| formula | case | method | remark | result |
|---|---|---|---|---|
| hydroxylated monoclinic HfO2(001), with 7.6 bridging OH per nm² | reaction O-H* + O-Hf(NEtMe)3* → (O)2Hf(NEtMe)2* + HNEtMe (later ligand exchange; following O-H* + Hf(NEtMe)4 → O-Hf(NEtMe)3* + HNEtMe; the grafted Hf is bonded to two O and one OH of the surface), 1.06 nm² cell | rev-vdW-DF2//r²SCAN+rVV10 | r2SCAN+rVV10 missed its lab check on barriers | activation barrier 0.41 eV; reverse barrier (from the adsorbed products) 1.16 eV; overall barrier (largest rise from any state to a later one, desorption included) 1.10 eV |
| bare Si(100) with tilted surface dimers in a p(2×2) arrangement | etch step (*Si)2(*SiI)SiI → the surface without it + SiI2(g) (SiI2 leaving, with its neighbour's I; once the site has reacted with 1 I2), periodic surface cell, 1.18 nm² in area | RPBE//r²SCAN+rVV10 | r2SCAN+rVV10 missed its lab check on barriers; for the first to leave a perfect terrace; it's only for a move to another site; the saddle may be that of another motion | activation barrier 2.64 eV; reverse barrier (from an intermediate) 0.39 eV; overall barrier (largest rise from any state to a later one, desorption included) 4.31 eV |
| amorphous Si$_{3}$N$_{4}$ functionalized with fluorine at 4.3 atoms/nm² and NH at 4.3 groups/nm² | reaction RuO4 → RuO4* (in which the surface's N-Si bond parts), 1.16 nm² of surface per supercell | r²SCAN+rVV10 | this method missed its lab check on barriers; its edge-sharing tetrahedra may be unusually reactive; one patch of a glass that a learned potential made; the slab has a lower form | activation barrier (from the adsorbed state) 1.10 eV; transition-state energy (relative to the separated reactants) 0.52 eV |
| clean Si0.5Ge0.5(001)-2×1 | reaction BH3(g) → BH2* + H* (dissociative adsorption) at the two atoms of one dimer (bare Si and bare Si), 2.46 nm² cell | r²SCAN+rVV10 | this method missed its lab check on barriers; one random arrangement of the alloy | activation barrier (from the adsorbed state) 0.09 eV; transition-state energy (relative to the separated reactants) -2.07 eV; reverse barrier 0.02 eV |
| GaN(0001), with OH on three in four of the top Ga atoms and H2O on the rest | reaction O-H* + HfCl4 → O-HfCl3* + HCl (first ligand exchange), slab model with a 1.05 nm² lateral cell | rev-vdW-DF2//r²SCAN+rVV10 | r2SCAN+rVV10 missed its lab check on barriers; other bonds change too; the polar slab has an unscreened field | activation barrier (from the adsorbed state) 1.04 eV; transition-state energy (relative to the separated reactants) -0.76 eV; reverse barrier (from the adsorbed products) 0.66 eV |
| otherwise bare Ge$_{0.875}$Sn$_{0.125}$(001)-2×1 surface, biaxially strained by −1.9% to match the in-plane lattice of Ge | reaction Cl* + H* → HCl(g) (recombinative desorption) at the two atoms of one dimer (Ge-Cl and Ge-H), slab model with a 2.56 nm² lateral cell | HSE06-D3(BJ)//r²SCAN+rVV10 | r2SCAN+rVV10 missed its lab check on barriers; one random arrangement of the alloy | activation barrier 1.61 eV; reverse barrier (from the adsorbed products) 0.09 eV; overall barrier (largest rise from any state to a later one, desorption included) 1.83 eV |
| OH-covered Cu$_{2}$O(100) (5.6 bridging OH per nm²), a model for native Cu oxide | reaction Ru(cymene)(chd) → Ru(cymene)* + chd (with one of the surface's OH pulled off it and onto the Ru in the product's settled form; Ru(cymene)(chd) = (1,3-cyclohexadiene)(p-cymene)ruthenium), 1.43 nm² of surface per supercell | rev-vdW-DF2//r²SCAN+rVV10 | r2SCAN+rVV10 missed its lab check on barriers; a higher saddle may lie on the way; a lower path may exist; crowded by its periodic images; the saddle may be that of another motion | activation barrier (from the adsorbed state) 2.47 eV |
| otherwise H-covered Ge(001)-2×1 | reaction SiH3CH3(g) → SiH3* + CH3* (dissociative adsorption) at the two atoms of one dimer (bare Ge and bare Ge), 2.56 nm² cell | rev-vdW-DF2//r²SCAN+rVV10 | r2SCAN+rVV10 missed its lab check on barriers | activation barrier (from the adsorbed state) 1.59 eV; transition-state energy (relative to the separated reactants) 1.15 eV; reverse barrier 2.37 eV; overall barrier (largest rise from any state to a later one) 1.59 eV |
| clean (10$\bar{1}$0) surface of InN | reaction H2O(g) → OH* + H* (dissociative adsorption; OH goes to the In atom and H to the N atom) at two bonded surface atoms (bare In and bare N), slab model with a 1.61 nm² lateral cell | r²SCAN+rVV10 | this method missed its lab check on barriers; no saddle was found; the barrier from the intact adsorbed state is unknown | activation barrier (from the start of the path) 0.00 eV |
| clean (10$\bar{1}$0) surface of AlN | reaction H2O(g) → OH* + H* (dissociative adsorption; OH goes to the Al atom and H to the N atom) at two top atoms that surface each other across a trough (bare Al and bare N), slab model with a 1.23 nm² lateral cell | r²SCAN+rVV10 | this method missed its lab check on barriers; no saddle was found | activation barrier (from the start of the path) 0.00 eV |
| α-cristobalite SiO$_{2}$(101) slab with 4.9 single Si–OH groups per square nanometer of surface | reaction O-AlCl2* + OH → O-AlCl(OH)* + Cl (ligand's substitution by a radical; following O-H* + AlCl3 → O-AlCl2* + HCl; the grafted Al is bonded to one O and one OH of the surface), simulation box cross-sectional area: 1.63 nm2 | HSE06-D3(BJ)//r²SCAN+rVV10 | not checked against measurements; an electron probably moves on adsorption; the surface has already gained unpaired spins | activation barrier (from the adsorbed state) 0.28 eV; overall barrier (largest rise from any state to a later one, desorption included) 0.44 eV |
| hydroxylated β-Ga$_{2}$O$_{3}$(010) surface (5.8 terminal OH nm⁻², 5.8 bridging OH nm⁻²) | reaction O-GaMe2* + N2O → O-GaMe(OMe)* + N2 (oxidant's insertion; following O-H* + GaMe3 → O-GaMe2* + CH4; the grafted Ga is bonded to one O and one OH of the surface), slab model with a 1.37 nm² lateral cell | RPBE//r²SCAN+rVV10 | not checked against measurements | activation barrier (from the adsorbed state) 2.02 eV; transition-state energy (relative to the separated reactants) 2.34 eV; reverse barrier (from the adsorbed products) 4.58 eV; overall barrier (largest rise from any state to a later one, desorption included) 2.34 eV |
| otherwise bare Si$_{0.25}$Ge$_{0.75}$(001)-2×1 surface, biaxially strained by −3.0% to match the in-plane lattice of Si | reaction Cl* + H* → HCl(g) (recombinative desorption) at the two atoms of one dimer (Si-Cl and Si-H), slab model with a 2.36 nm² lateral cell | r²SCAN+rVV10 | this method missed its lab check on barriers; one random arrangement of the alloy; the saddle may be that of another motion | activation barrier 2.52 eV; reverse barrier (from an intermediate) 1.27 eV; overall barrier (largest rise from any state to a later one, desorption included) 2.85 eV |
| adsorbate-free Cu(111) | etch step CF4(g) → CF3 (on 1 Cu) + F (on 3 Cu) (CF4 breaking its C-F bond), periodic surface cell, 0.88 nm² in area | r²SCAN+rVV10 | not checked against measurements | activation barrier (from the adsorbed state) 1.86 eV; transition-state energy (relative to the separated reactants) 1.66 eV; reverse barrier 1.82 eV; overall barrier (largest rise from any state to a later one) 1.86 eV |
| bare ruthenium(0001) | reaction HfCp(OMe)3 → Hf(C5H5)(OMe)2* + OMe* (HfCp(OMe)3 = (cyclopentadienyl)trimethoxohafnium), 1.01 nm² of surface per supercell | r²SCAN+rVV10 | this method missed its lab check on barriers | activation barrier (from the adsorbed state) 0.57 eV; transition-state energy (relative to the separated reactants) -2.44 eV |
| a-Al$_{2}$O$_{3}$ slab with 7.2 surface OH per nm² | reaction SiMe3(OMe) → SiMe3* + OMe* (SiMe3(OMe) = methoxytrimethylsilane), 1.11 nm² of surface per supercell | optB88-vdW//r²SCAN+rVV10 | r2SCAN+rVV10 missed its lab check on barriers; one patch of a glass that a learned potential made; the slab has a lower form | activation barrier (from the adsorbed state) 1.16 eV; transition-state energy (relative to the separated reactants) -0.11 eV |
| Al(111) with a terrace F coverage of 3.6 nm⁻² | etch step *AlF2 + *F → AlF3(g) (the Al is an adatom, and takes F from the terrace), periodic surface cell, 1.10 nm² in area | rev-vdW-DF2//r²SCAN+rVV10 | not checked against measurements; a higher saddle may lie on the way | activation barrier -0.05 eV; reverse barrier (from the adsorbed products) 0.40 eV; overall barrier (largest rise from any state to a later one, desorption included) 1.04 eV |
| a-TiO$_{2}$ slab with 4.1 surface OH per nm² | reaction O-H* + HfCl4 → O-HfCl3* + HCl, 1.46 nm² of surface per supercell | r²SCAN+rVV10 | this method missed its lab check on barriers; one patch of a glass that a learned potential made | activation barrier (from the adsorbed state) 0.64 eV; transition-state energy (relative to the separated reactants) -1.47 eV |
| bare tungsten(110) | reaction SiMe3(NMe2) → C5H14NSi* + H* (by C-H scission; SiMe3(NMe2) = (dimethylamino)trimethylsilane), 1.13 nm² of surface per supercell | rev-vdW-DF2//r²SCAN+rVV10 | r2SCAN+rVV10 missed its lab check on barriers | activation barrier (from the adsorbed state) 0.34 eV; transition-state energy (relative to the separated reactants) -0.77 eV |
| bare TiN(100) slab | reaction MoOF4 → MoOF3* + F*, 1.16 nm² of surface per supercell | RPBE//r²SCAN+rVV10 | r2SCAN+rVV10 missed its lab check on barriers | activation barrier (from the adsorbed state) 1.05 eV; transition-state energy (relative to the separated reactants) -1.77 eV |
| clean GaP(110) | reaction Mg(C5H5)2(g) → MgC5H5* + C5H5* (dissociative adsorption; MgC5H5 goes to the P atom and C5H5 to the Ga atom) at two bonded surface atoms (bare Ga and bare P), 1.25 nm² cell | RPBE//r²SCAN+rVV10 | r2SCAN+rVV10 missed its lab check on barriers; the saddle covers only part of the step | activation barrier (from the adsorbed state) 0.73 eV; transition-state energy (relative to the separated reactants) 0.96 eV; reverse barrier 0.29 eV; overall barrier (largest rise from any state to a later one) 0.96 eV |
| clean (110) surface of NiAl | etch step SF6(g) → 2 F (each on 1 Al) + SF4 (on 1 Ni), where the SF4 is held only through its F, with no bond from its S to the surface (SF6 breaking its S-F bond), periodic surface cell, 0.92 nm² in area | RPBE//r²SCAN+rVV10 | not checked against measurements; a structure isn't fully relaxed | activation barrier (from the adsorbed state) 0.32 eV; transition-state energy (relative to the separated reactants) 0.41 eV; reverse barrier 3.32 eV; overall barrier (largest rise from any state to a later one) 0.41 eV |
| Pt(111) with 0.9 F per nm² on its terrace | etch step *PtF5 + *F → PtF6(g) (the Pt is an adatom, and takes F from the terrace), 1.07 nm² cell | r²SCAN+rVV10 | not checked against measurements; a higher saddle may lie on the way; a lower path may exist; its electronic state is in doubt; other bonds change too | activation barrier 0.87 eV; reverse barrier (from the adsorbed products) 0.77 eV |
| H-passivated 4H-SiC(0001) with one H atom per top-layer Si | reaction Si-H* + SiMe3(NMe2) → Si-SiMe3* + HNMe2 (SiMe3(NMe2) = (dimethylamino)trimethylsilane), 0.98 nm² of surface per supercell | rev-vdW-DF2//r²SCAN+rVV10 | r2SCAN+rVV10 missed its lab check on barriers; on the hexagonally stacked one of this polytype's two terraces | activation barrier (from the adsorbed state) 2.62 eV; transition-state energy (relative to the separated reactants) 2.20 eV |
| bare molybdenum(110) | reaction FC6H4NH2 → C6H5FN* + H* (by N-H scission), 1.12 nm² of surface per supercell | rev-vdW-DF2//r²SCAN+rVV10 | r2SCAN+rVV10 missed its lab check on barriers | activation barrier (from the adsorbed state) 0.89 eV; transition-state energy (relative to the separated reactants) -2.09 eV |
| bare Ir(111) | reaction TaCl5 → TaCl4* + Cl* (dissociative adsorption), 1.02 nm² cell | rev-vdW-DF2//r²SCAN+rVV10 | r2SCAN+rVV10 missed its lab check on barriers | activation barrier (from the adsorbed state) 0.25 eV; transition-state energy (relative to the separated reactants) -1.98 eV; reverse barrier 0.37 eV |